First-principles data

Crystal & Symmetry & System & Theory & Remark & Result & observed \\
\hline
TiZn2 & P-62m & - & r²SCAN+SOC & - & ΔE$_{f}$ -0.21 eV per atom & - \\
cuprous selenide & Pn$\bar{3}$m & - & optB88-vdW & - & theoretical direct band gap 1.551 eV & Cu2Se (fluorite, Fm-3m): band gap 1.2 eV (300 K, direct, uncertain) \\
Hf2GaBi3 & P-4m2 & -1.5% biaxial strain in the (001) plane & PET-MAD-S 1.6 (machine-learned potential) & - & strain-induced change in total energy 4.990 meV per atom; direction-averaged in-plane stress σ$_{ip}$ (positive for tension) -2.281 GPa & - \\
Be$_{2}$Cd$_{6}$Se$_{5}$Te$_{3}$ & P3m1 & - & r²SCAN0 & - & theoretical E$_{g}$ 1.87 eV & - \\
zinc silicon nitride & P3m1 & under 3 GPa & DFT-r2SCAN & - & theoretical E$_{g}$ 1.26 eV & - \\
Sc$_{3}$Te$_{2}$Se & P$\bar{3}$m1 & -4.5% [0001] uniaxial strain, lateral dimensions fixed & DFT-HSE06 & - & theoretical E$_{g}$ 0.00 eV & - \\
TiCdTeO$_{6}$ & P312 & - & B3LYP & - & volume 12.7 A^3/atom & - \\
InNi$_{2}$Y & R$\bar{3}$m & - & PBEsol+DMFT & - & largest local d moment surviving at long times in the paramagnet 0.062 Bohr magnetons; maximum equal-time d-shell moment 0.978 Bohr magnetons; mass enhancement factor 1.242 & - \\
FeMnCo$_{2}$Sc$_{2}$Ge$_{4}$ & C222 & - & DFT-r2SCAN & not the ground state; without LO-TO splitting & highest phonon wavenumber at q = 0 (without LO–TO splitting) 318 1/cm & - \\
Au$_{6}$NbTa$_{3}$ & Amm2 & - & DFT (LDA) & doubtful: it includes the strain energy of another functional's geometry & ΔE$_{f}$ -0.08 eV per atom & - \\
BaNaSeF & P4/nmm & - & DFT-PBEsol & doubtful & optical birefringence (extraordinary minus ordinary) -0.110 & - \\
Mg$_{2}$SeTe & P3m1 & sheared by +6.75% between the [0001] and [1$\bar{1}$00] axes & mTASK & - & theoretical E$_{g}$ 4.58 eV & - \\